| Formula | Space group | Theory | Remark | ΔE_mix vs. P3m1 MgZnTe2 and P3m1 MgZnSe2 [meV/atom] |
|---|---|---|---|---|
| Mg3Zn3TeSe5 | P31m | revPBE | doubtful: it includes the strain energy of another functional's geometry | -9.494 |